Simulation summary

| Compound | Case | Method | Remark | Result |
|---|---|---|---|---|
| reactant complex of the gas-phase oxidative addition Ir(acac) + HI → IrH(acac)I | singlet; acac: acetylacetonate | ωB97X-D3(BJ) | - | entropy difference ΔS vs. free reactants (298 K, 1 bar) -131.1 J/(mol K); Σq_Hirshfeld (atoms of reactant 1) -0.18 e |
| Ca-Si co-doped wurtzite GaN with 8.33% Ca and 8.33% Si on the cation sites | (0001) film, in-plane biaxial strain -2%, a single quasi-random Ga40Ca4Si4N48 configuration | PBEsol | the same calculation in r2SCAN+rVV10 missed its lab check | in-plane optical dielectric constant (perpendicular to c) 5.72; out-of-plane optical dielectric constant (parallel to c) 6.06 |
| the gas-phase reaction TeFCl → TeCl + F | - | a collision-limit estimate on CCSD(T)//PBE0-D3(BJ) | not checked against measurements; spin-orbit coupling is treated only roughly | common logarithm of an upper bound on the high-pressure-limit rate constant in s⁻¹ at 200 °C -21.2; common logarithm of an upper bound on the high-pressure-limit rate constant in s⁻¹ at 300 °C -14.8; common logarithm of an upper bound on the high-pressure-limit rate constant in s⁻¹ at 400 °C -10.2 |
| dissociation of gaseous InBr3(C2H4) into InBr3 and C2H4 | - | ωB97M-V//ωB97X-D3(BJ) | not checked against measurements | BDE at 0 K 0.53 eV |
| amorphous SiO2 after drying, with 1.4 free OH/nm² and exposed, strained Si centers | surface O atom (bonded to H and Si, and to Hf of the adsorbate; 0.2 Å below the adsorbate-free surface's top heavy atom) beside intact adsorbed HfF4, coverage 0.69 × 10¹⁴ cm⁻² | r2SCAN+rVV10 | one small patch, and a learned potential made the glass; the surface is metastable, as it has a lower form; partly dissociated, with a bond stretched by over 18%; at best metastable, as a reacted form is lower | d_O-H 0.96 Å; d_O-Si 1.68 Å; surface–adsorbate O–Hf bond length 2.40 Å |
| an isolated pair of neutral He and Ru atoms | lowest electronic state found, relative to the separate atoms | scalar-relativistic PBE0 | not checked against measurements | interaction energy at a separation of 2.2 Å 0.295 eV; interaction energy at a separation of 2.4 Å 0.185 eV; interaction energy at a separation of 2.6 Å 0.115 eV; interaction energy at a separation of 2.8 Å 0.070 eV; interaction energy at a separation of 3 Å 0.041 eV |
| an isolated pair of neutral Kr and Tc atoms | lowest electronic state found | scalar-relativistic r2SCAN | - | energy separation of the two lowest-lying electronic configurations found at an internuclear distance of 1.8 Å 0.19 eV; energy separation of the two lowest-lying electronic configurations found at an internuclear distance of 2 Å 0.01 eV; energy separation of the two lowest-lying electronic configurations found at an internuclear distance of 2.2 Å 0.20 eV; energy separation of the two lowest-lying electronic configurations found at an internuclear distance of 2.4 Å 0.14 eV; energy separation of the two lowest-lying electronic configurations found at an internuclear distance of 2.6 Å 0.13 eV; energy separation of the two lowest-lying electronic configurations found at an internuclear distance of 2.8 Å 0.13 eV |
| free-standing HfO2 slab (parent phase: monoclinic P21/c, orientation: (-111), cation layers: 6) | bare, doped with 1 Nb for Hf and 1 N for O per 44 Å² cell, dopants in the second cation layer | LDA on r2SCAN+rVV10 geometries | the same calculation in r2SCAN+rVV10 missed its lab check | segregation energy from the film's middle (negative if favorable) -0.185 eV per Nb |
| polar orthorhombic (Pca21) ZrO2 with Y on 12.5% of the cation sites and Ta on 12.5% of the cation sites | stress-free, one quasi-random Zr24Y4Ta4O64 cell, lowest unconstrained path found for polarization reversal in 32 formula units | HSE06 on r2SCAN+rVV10 geometries | not checked against measurements | transition-state energy for polarization switching, relative to the initial polar state 14.3 meV per formula unit |
| gaseous SiCl2(NH2) | name: amidodichlorosilicon | ωB97M-V//ωB97X-D3(BJ) | - | Si 3p component of the MO hosting the attached electron after geometry relaxation of the anion 35 %; Si 3s component of the MO hosting the attached electron after geometry relaxation of the anion 31 %; Cl 3p component of the MO hosting the attached electron after geometry relaxation of the anion 23 %; root-mean-square orbital radius r_rms of the excess electron (relaxed anion) 1.9 Å |
| clean AlN(10-10) surface | C atom (bonded to 3 H and In, and to Al of the surface; one of 2 alike) of intact adsorbed InMe3, coverage 1.08 × 10¹⁴ cm⁻² | HSE06 ΔSCF on r2SCAN+rVV10 geometries | its lab check passed, but had no case like this; partly dissociated, with a bond stretched by over 18%; at best metastable, as a reacted form is lower | C 1s binding energy (referenced to the vacuum level of the adsorbate-free surface, calibrated to one measured line) 288.64 eV |
| wurtzite GaN with Y on 33.3% of the cation sites | (0001) film at +2% biaxial strain, one quasi-random Ga32Y16N48 cell, uniform polarization reversal through the layered hexagonal structure | r²SCAN | not checked against measurements | transition-state energy for polarization switching, relative to the initial polar state 255.4 meV per formula unit; total energy change on polarization reversal with the dopant configuration frozen -0.1 meV per formula unit |
| aqueous conversion of [YF2(H2O)6]⁺ (dodecahedral, singlet) to [YF2(H2O)5]⁺ (pentagonal bipyramidal, singlet) | water in the balanced reaction taken as liquid | ωB97M-V/SMD//B3LYP-D4 with no outer waters | not checked against measurements | ΔG⦵ at 25 °C 0.6 kJ/mol |
| gaseous IrF(CO)2 | name: dicarbonylfluoroiridium | ωB97M-V//ωB97X-D3(BJ) | - | Ir 5d component of the MO hosting the attached electron after geometry relaxation of the anion 35 %; C 2p component of the MO hosting the attached electron after geometry relaxation of the anion 22 %; C 2s component of the MO hosting the attached electron after geometry relaxation of the anion 14 %; O 2p component of the MO hosting the attached electron after geometry relaxation of the anion 10 %; F 2p component of the MO hosting the attached electron after geometry relaxation of the anion 5 %; Ir 6s component of the MO hosting the attached electron after geometry relaxation of the anion 4 % |
| gaseous TaH2Cl⁻ | quartet, anion of: chlorodihydridotantalum | ωB97X-D3(BJ) | a ground state's spin is unsure | harmonic normal-mode frequency no. 1 of 6 counted from the lowest 271 1/cm; harmonic normal-mode frequency no. 2 of 6 counted from the lowest 283 1/cm; harmonic normal-mode frequency no. 3 of 6 counted from the lowest 306 1/cm; harmonic normal-mode frequency no. 4 of 6 counted from the lowest 441 1/cm; harmonic normal-mode frequency no. 5 of 6 counted from the lowest 1578 1/cm; harmonic normal-mode frequency no. 6 of 6 counted from the lowest 1618 1/cm |
| hydroxylated anatase TiO2(001) at a terminal OH coverage of 4.7 nm⁻² | O atom (in C4H13N2OTi; bonded to H and Ti; accepting an H bond from O) of the adsorbed product of the step O-Ti(NMe2)3* + H2O → O-Ti(NMe2)2(OH)* + HNMe2 (earlier: Ti(NMe2)4 binds at O-H and loses NMe2 as HNMe2), coverage 0.78 × 10¹⁴ cm⁻² | r2SCAN+rVV10 | the real surface's full reconstruction is left out; the product may have lower forms | d_O-H 0.96 Å; d_O-Ti 1.92 Å; H···acceptor distance of the hydrogen bond accepted from O 1.52 Å; height relative to the topmost heavy atom of the surface before adsorption 1.5 Å |